Computed values

PBE predicts that TiVNi2Al (P42/mnm) has a lattice constant a of 6.566 angstrom and a lattice parameter c of 6.202 angstrom.
When Ta (Im-3m) is measured, the bulk modulus is 196.3 GPa (bcc, polycrystal, 298 K). MACE-MPA-0 (machine-learned potential) predicts that Ta (Im-3m) has a compression modulus of 203 GPa.
MACE-MPA-0 (machine-learned potential) gives YAg2 (P6/mmm) (fixed YGa2 cell) a lowest zone-center optical phonon frequency (negative if imaginary) of -63.66 cm⁻¹.
PBE predicts that CaCrCl5 (C2/c) (moments aligned ferromagnetically) has a total magnetic moment per atom of 0.43 μB per atom.
PBE gives a 2D form of MnPTe3 a total magnetic moment per atom of 0.84 μB per atom.
TPSS gives NiCu2Al (R-3m) a volume of 12.1 Å³ per atom.
HSEsol predicts that ordered PbZr0.5Ti0.5O3 (Pmm2) ((010)-plane biaxial strain: +1.5%) has a theoretical band gap of 3.33 eV.
GW (G0W0@PBE) predicts that Al5InN6 (P4/mmm) has a theoretical minimum vertical band gap of 4.827 eV.